| formula | space group | case | functional | remark | result | measured |
|---|---|---|---|---|---|---|
| BeMnS2 | I-42d | under 3 GPa | PBEsol | - | electron effective mass 2.47 m_e | - |
| Ni2Se3 | R-3 | (0001) biaxial strain, ε = -0.5% | PBEsol | - | volume 17 Å³/atom | - |
| β-boron oxide | Cmc21 | - | MACE-MPA-0 (machine-learned potential) | - | formation energy from the elements -2.5 eV per atom | B2O3 (phase not stated): formation enthalpy = -1273 kJ/mol (298 K) |
| VMn2Si | P4/mmm | - | r2SCAN | doubtful | magnetization M 0.2 Bohr magnetons per atom | - |
| CaBiSeS | R3m | - | TPSS | - | mean density of states in a window of roughly ±0.2 eV centred on EF 0.564 states/eV per atom; Fermi-surface average of vF 4.055 10⁵ m/s | - |
| Al2HfVN4 | R3m | - | SevenNet-l3i5 (machine-learned potential) | without LO-TO splitting | highest phonon wavenumber at q = 0 (without LO–TO splitting) 748 1/cm | - |
| carbon disulfide | P42/mnm | under 1.5 GPa | r2SCAN+rVV10 | - | volume 23 Å³/atom | - |
| Mn2Fe4CoNi5 | Pmm2 | +1% axial strain along [010] at fixed cross-section | HSE06 | - | mean density of states in a window of roughly ±0.4 eV centred on EF 0.385 states/eV per atom; degree of spin polarisation around EF -44.49 %; largest atomic spin magnetic moment 3.765 Bohr magnetons | - |
| Hf2TeSH2Br2 | Pm | - | HSE06+D3 | - | volume 20 Å³/atom | - |
| LiCuBi2O2S2 | P-4m2 | - | GW (G₀W₀@r2SCAN) | - | calculated min. direct gap 1.379 eV; median energy of optical excitations 5.341 eV | - |
| LaRu2Si | Cmcm | under 4 GPa | r2SCAN | - | largest Si–ligand distance in the first coordination shell 2.464 Å; relative change in volume ΔV/V0 -2.666 % | - |
| In2GaAl2N5 | I-4m2 | - | optB88-vdW | - | calculated band gap 1.0 eV | - |
| MoCr2Ge | Ama2 | at 9 GPa | rMS-RPBEl | - | mean density of states in a window of roughly ±0.2 eV centred on EF 0.647 states/eV per atom | - |
| Cu2PbSe2Te | Imm2 | - | r2SCAN | - | mean density of states in a window of roughly ±0.2 eV centred on EF 0.583 states/eV per atom | - |
| Sc5Ag4Tl | P4/mmm | - | HSE06 | doubtful: the average over energy may be far from the value at the Fermi level itself, and can even change the other way | mean density of states in a window of roughly ±0.2 eV centred on EF 0.555 states/eV per atom | - |
| Tl2IrBr5 | P4/mmm | - | MACE-MPA-0 (machine-learned potential) | - | bulk modulus B 12 GPa | - |
| Ni3Ag | Pmm2 | - | HISS | doubtful: the cell isn't fully relaxed | volume 14 Å³/atom | - |
| V10MnCuSi4 | I-42m | - | PET-MAD-S 1.6 (machine-learned potential) | - | volume 13 Å³/atom | - |
| C6H4ClN3 | P-1 | - | HSE06+BSE | - | EB of the lowest-lying direct exciton 1.378 eV; lowest dipole-allowed exciton energy 2.601 eV | - |
| MgCdScN | P2/m | - | r2SCAN+rVV10 | - | mean density of states in a window of roughly ±0.4 eV centred on EF 0.618 states/eV per atom | - |
| Ir8Ni | I4/mmm | - | PET-OMat-S (machine-learned potential) | - | formation energy from the elements 0.0 eV per atom | - |
| Fe4IrAl5 | P4/mmm | - | PBEsol+DMFT | - | largest lasting magnetic moment of any d shell in the paramagnetic regime 0.603 Bohr magnetons; instantaneous d-shell moment (maximum over sites) 1.732 Bohr magnetons; mass enhancement m*/m 1.664 | - |
| C28H24N2O4S4 | P-1 | under 1 GPa | HSE06+D3(BJ) | - | calculated band gap 1.6 eV | - |
| CrNi6P | P4/mmm | - | MVS | - | largest atomic spin magnetic moment 2.959 Bohr magnetons | - |